Calculated properties

Task: estimate the optB86b-vdW result for WVGe2Si2 [P4/mmm] (ε_biax = +2% in the (001) plane, all other strains zero).
Answer: density of states within about 0.2 eV of the Fermi energy 0.379 states/eV per atom, E_strained − E_unstrained 14.02 meV per atom and mean biaxial stress (tension positive) 7.663 GPa

Q: What does GW (G₀W₀@PBE) give for HfPtSi (hafnium platinum silicide) [F-43m] (keeping the TiPtSi lattice)?
A: The theoretical smallest valence-to-conduction band gap at the same k-point is 2.823 eV.

Q: What does LDA (VWN) give for a 2D slab of TiVO4 (titanium vanadium oxide) (+1.6% equibiaxial in-plane strain)?
A: The density of states within about 0.2 eV of the Fermi energy is 0.600 states/eV per atom, the spin polarisation near the Fermi level is 99.07 % and the maximum atom-resolved spin moment is 0.836 μ_B.

Task: estimate the GGA-PBE result for NbNaO2S [P4/mmm].
Answer: CBM effective mass 0.25 m0

Q: What does MACE-MPA-0 (machine-learned potential) give for MoFe3Ge4 (molybdenum iron germanide) [R3]?
A: The E_form is -0.07 eV/atom.

Q: What does r2SCAN+rVV10 give for Ge2Ga2Te5 [P-3m1] (+1.2% isotropic strain within the (0001) plane) (remark: doubtful: the k-mesh, or the interpolation on it, may be too coarse)?
A: The density of states within about 0.2 eV of the Fermi energy is 0.306 states/eV per atom.

Task: estimate the GGA-PBE result for scandium oxide (Sc2O3) [R-3c].
Answer: stiffness matrix element C33 246.2 GPa and stiffness matrix element C44 83.52 GPa

Q: What does GGA-PBEsol give for FeCo3 [Pmm2] (+1% biaxial strain in the (001) plane)?
A: The longest Co–neighbour distance in the first coordination sphere is 2.513 angstrom and the (001) out-of-plane strain is -0.904 %.